{"formula": "Ta4Mn", "sg": "I4/m", "case": "(110) surface, 15.3 Å film", "xc": "MGGAC", "density of states within about 0.2 eV of the Fermi level [states/eV per atom]": 0.706}